low-density amorphous structure of InGaZnO4 at 5.53 grams per cubic centimetre, O atom (neighbours Ga at 1.82 Å (which has 4 O), Zn at 1.89 Å (4 O), Zn at 1.90 Å (5 O)), no defects, quench #6, broadening = 1 eV, energy calibrated to expt. ZnO peak | r2SCAN with half a core hole (remark: such values missed their lab check; a learned potential made the glass) | O K-edge absorption threshold (taken at a cross-section of 0.25 Mb): 532.72 eV | E_centroid (O K-edge XAS, 528–548 eV): 539.19 eV | O K-edge NEXAFS peak position (1st of 2): 536.8 eV | energy of the 2nd of 2 maxima in the oxygen K-edge X-ray absorption spectrum: 543.5 eV